[r2SCAN+rVV10] P2S3 [P2/c]: magnetic moment per atom = 0.00 μ_B/atom
[r²SCAN] KUS3 [P6_3/mmc]: computed Kane energy at the minimum direct band gap = 0.00 eV
[r²SCAN] Pb [P63/mmc]: shear modulus = 8 GPa, Young's modulus = 23 GPa; vs expt.: Pb (Fm-3m): shear modulus = 5.4 GPa, Young's modulus = 16 GPa (thin rod)
[r2SCAN+U] LiCo4GaO8 [P63mc]: shear modulus = 112 GPa, Young's modulus = 289 GPa
[r²SCAN] Re4Al3(110) surface [I4/mmm]: E_surf = 2.12 J m-2
[HSE06+D3] Sn(BF4)2 [P4/nnc]: magnetic moment per atom = 0.00 μ_B/atom
[r²SCAN] RbPtIr2O6 [Cmmm]: bulk modulus B0 = 199 GPa
[derived from HSE06, and from the Bethe-Salpeter equation (on r2SCAN's bands, from G0W0's gap), with any spin-orbit correction] Ag(C3H4N2)2(BF4) [P-1]: first bright exciton energy with spin-orbit correction = 4.90 eV